DFT results

Formula; System; Method; Remark; Most negative segregation energy among the sites, from the most stable site in bulk Al (negative = attractive) [eV]
silicon at a Σ3 (112)[1-10] symmetrical tilt grain boundary in face-centered cubic aluminum; with 1.28 solute atoms per square nanometre; RPBE; the same calculation in r2SCAN missed its lab check; -0.17